Simulation summary

| Formula | Case | Method | Wiberg bond order from Cu to the ligand's phenolic O |
|---|---|---|---|
| aqueous [Cu(C6H4O2)2]²⁻ | square planar, doublet, ligand bound by 4 phenolic O; ligand, in any protonation state: catecholate | ωB97M-V/SMD//B3LYP-D4 with no outer waters | 0.23 |